DFT results

r²SCAN (VASP) predicts that In on Si's site at the coherent twin boundary on (111) in Si in Fd-3m (charge 0, with its carrier, as in a heavily doped crystal) (remark: not checked against measurements) has an E<sub>seg</sub> at the site nearest the fault plane, negative for binding of -0.108 eV.

PBEsol on r²SCAN geometries gives the N monovacancy at a prismatic fault on the (11-20) plane of hexagonal AlN (aluminum nitride) in P6<sub>3</sub>mc, no. 186 (fault vector 1/2[1-101], defect charge q = +1) (remark: not checked against measurements) an E<sub>seg</sub> at the site nearest the fault plane, negative for binding of -0.446 eV.

PBEsol on rescaled r²SCAN geometries (VASP) predicts that Si solute atom at an As lattice site, coherent TB on (111), in cubic BAs (boron arsenide) in F-43m, no. 216 (rotational twin, charge state -1) (remark: not checked against measurements; uncertain by about 0.005 eV from the potential step across the fault) has a dopant segregation energy at the site closest to the fault plane, taken from the side of the polar fault with the lower dopant energy, negative values meaning segregation is favored of 0.007 eV and a minimum segregation energy over sites near the planar fault, for the side of the polar fault on which the defect has the lower energy, negative if bound to the fault of -0.008 eV.

PBEsol on r²SCAN geometries gives Ge on Ni's site at the antiphase boundary on (110) in NiAl in Pm-3m (with a shift of 1/2[1-11], after sliding sideways from the ideal structure) (remark: not checked against measurements) an E<sub>seg</sub> at the site nearest the fault plane, negative for binding of -0.696 eV.

HSE06 on r²SCAN geometries predicts that P on N's site at the I1 stacking fault on (0001) in InN in P63mc (charge 0) (remark: not checked against measurements) has an E<sub>seg</sub> at the site nearest the fault plane, negative for binding of -0.086 eV.

rev-vdW-DF2 gives a single platinum solute atom on a substitutional site 2.4 Å below the (111) surface of aluminum (remark: this method missed its lab check on pure metals; reference state: run without spin, though it may be magnetic) an energy of segregation from the corresponding site 4.7 Å deep to this site (negative if favorable) of 0.05 eV.

r²SCAN (VASP) gives substitutional Pb on the Ag site at the (111) intrinsic stacking fault in cubic Ag (silver) in Fm-3m, no. 225 (remark: not checked against measurements) an E<sub>seg</sub> at the site nearest the fault plane, negative for binding of -0.035 eV.

PBEsol on rescaled r²SCAN geometries (VASP) predicts that Y_Ga at the (110) APB in cubic GaAs (gallium arsenide) in F-43m, no. 216 (laterally displaced from the ideal structure, net charge 0 e (e > 0)) (remark: not checked against measurements; the reference site may not be converged) has an E<sub>seg</sub> at the site nearest the fault plane, negative for binding of 0.407 eV and a ΔE<sub>seg</sub> (most favorable site near the fault, negative = segregation favored) of -0.174 eV.

r2SCAN gives Ru-site S at the energy barrier top for 1/3[-12-10] shear on (10-10) in hexagonal Ru (ruthenium) in P6<sub>3</sub>/mmc, no. 194 (remark: not checked against measurements; a lower structure may be missing) an E<sub>seg</sub> at the site nearest the fault plane, negative for binding of -0.930 eV and a ΔE<sub>seg</sub> (most favorable site near the fault, negative = segregation favored) of -0.974 eV.

r²SCAN+rVV10 on rescaled rev-vdW-DF2 geometries gives a single C_Si defect 1.4 Å beneath the Si-terminated NiSi<sub>2</sub>(111) surface (optimized geometry has C off its nominal site) (remark: the same calculation in rev-vdW-DF2 missed its lab check on pure metals; metastable, as a structure with a displaced host atom lies lower; reference state: a whole plane shifted sideways, so it may depend on the slab's size) an energy of segregation from the corresponding site 4.6 Å deep to this site (negative if favorable) of -0.18 eV.

PBEsol on r²SCAN geometries gives substitutional Pb on the Ir site at the (111) intrinsic stacking fault in cubic Ir (iridium) in Fm-3m, no. 225 (remark: not checked against measurements) an E<sub>seg</sub> at the site nearest the fault plane, negative for binding of -0.280 eV.

PBEsol on rescaled r²SCAN geometries (VASP) predicts that Bi occupying the Si lattice site at a (4,4)-type quadruple Shockley fault lying in the (0001) plane of hexagonal SiC (silicon carbide) in P6<sub>3</sub>mc, no. 186 (4H stacking, Zhdanov indices ordered towards the Si face, total charge +1 e) (remark: not checked against measurements; uncertain by about 0.01 eV from the potential step across the fault) has a segregation energy (on the site nearest the fault plane, negative if bound, from the bulk's hexagonal site, from the side of the polar fault on which the guest's energy is lower) of 0.125 eV.

PBEsol on r²SCAN geometries gives Cu-site Cl at the energy barrier top for 1/6[11-2] shear on (111) in cubic Cu (copper) in Fm-3m, no. 225 (remark: not checked against measurements) an E<sub>seg</sub> at the site nearest the fault plane, negative for binding of -0.205 eV.

PBEsol on r²SCAN geometries gives Ir on Ta's site at the coherent twin boundary on (112) in Ta in Im-3m (after sliding sideways from the ideal structure) (remark: not checked against measurements) an E<sub>seg</sub> at the site nearest the fault plane, negative for binding of 0.163 eV and a ΔE<sub>seg</sub> (most favorable site near the fault, negative = segregation favored) of 0.123 eV.

r2SCAN predicts that Ti-site Si at a (001) planar stacking fault (SF) in orthorhombic TiSi<sub>2</sub> (titanium disilicide) in Fddd, no. 70 (displacement vector 1/4[110], lattice parameters b < a < c) (remark: not checked against measurements; a lower structure may be missing) has an E<sub>seg</sub> at the site nearest the fault plane, negative for binding of -0.309 eV.

r²SCAN+rVV10 on rescaled rev-vdW-DF2 geometries gives B in place of one Ti atom 2.2 Å below the TiN(100) surface (optimized geometry has B off its nominal site) (remark: the same calculation in rev-vdW-DF2 missed its lab check on pure metals; run without spin, though it may be magnetic; reference state: run without spin, though it may be magnetic) an energy of segregation from the corresponding site 4.2 Å deep to this site (negative if favorable) of 0.04 eV.